Computed values

NiPtGe₂ in #26 was studied in r2SCAN, where its near-Fermi-level density of states (DOS, window half-width ≈ 0.2 eV) equals 0.261 states/eV per atom.
CdLaLiAs₂ in #47 was studied in PBEsol (remark: doubtful), where its near-Fermi-level density of states (DOS, window half-width ≈ 0.2 eV) equals 0.341 states/eV per atom.
Ga₂Y in #191 (-3% uniaxial strain along [0001]) was studied in LDA, where its near-Fermi-level density of states (DOS, window half-width ≈ 0.2 eV) equals 0.501 states/eV per atom, its mean carrier speed at the Fermi energy equals 5.725 10⁵ m/s and its stress along the uniaxial loading direction (positive for tension) equals -0.597 GPa.
Ag₃Li₃PAs in #156 (at 20 GPa) was studied in RPBE, where its near-Fermi-level density of states (DOS, window half-width ≈ 0.2 eV) equals 0.074 states/eV per atom.
Within PBEsol, NiPdSi₂ in #99 is found to have a near-Fermi-level density of states (DOS, window half-width ≈ 0.2 eV) of 0.271 states/eV per atom and a mean carrier speed at the Fermi energy of 6.463 10⁵ m/s.
Within revTPSS, Fe₂YSi₂ in #139 (+2% biaxial strain in the (001) plane) is found to have a near-Fermi-level density of states (DOS, window half-width ≈ 0.2 eV) of 0.790 states/eV per atom.
CoPtOSe in #160 was studied in vdW-DF-C09 (remark: doubtful), where its near-Fermi-level density of states (DOS, window half-width ≈ 0.2 eV) equals 0.552 states/eV per atom and its mean carrier speed at the Fermi energy equals 2.576 10⁵ m/s.
TaTiSiGe in #47 (+2.25% biaxial strain in the (001) plane) was studied in PBEsol, where its near-Fermi-level density of states (DOS, window half-width ≈ 0.2 eV) equals 0.493 states/eV per atom, its E_strain equals 9.263 meV atom⁻¹ and its average in-plane stress (tensile positive) equals 4.128 GPa.
Within PW91, GaTa in #123 is found to have a near-Fermi-level density of states (DOS, window half-width ≈ 0.2 eV) of 0.430 states/eV per atom and a mean carrier speed at the Fermi energy of 6.141 10⁵ m/s.
Within WC, V3Pb in P63/mmc is found to have a near-Fermi-level density of states (DOS, window half-width ≈ 0.2 eV) of 1.369 states/eV per atom.
Pd₅CoFe₂ in #123 (+0.75% biaxial strain in the (100) plane) was studied in WC, where its near-Fermi-level density of states (DOS, window half-width ≈ 0.2 eV) equals 0.682 states/eV per atom, its spin polarization near EF equals -53.80 % and its highest spin magnetic moment among all atomic sites equals 3.152 Bohr magnetons.
Sn₈CuPd in #21 (on the lattice of PdAuSn8) was studied in LDA, where its near-Fermi-level density of states (DOS, window half-width ≈ 0.2 eV) equals 0.428 states/eV per atom.